Computed values

We ran r2SCAN+rVV10 on a neutral Ga atom on Al's site in clean AlN(0001) (2×2) Al-adatom surface (in-plane supercell area of 1.00 nm²) and found that its Hirshfeld charge of the Ga atom (in an adatom's place) is -0.08 e, its Hirshfeld charge of the Ga atom (in the top atomic layer (a site that bears an adatom)) is 0.22 e, its Hirshfeld charge of the Ga atom (in the top atomic layer (a threefold site)) is 0.46 e, its Hirshfeld charge of the Ga atom (in the third atomic layer) is 0.44 e and its Hirshfeld charge of the Ga atom (in the fifth atomic layer) is 0.45 e.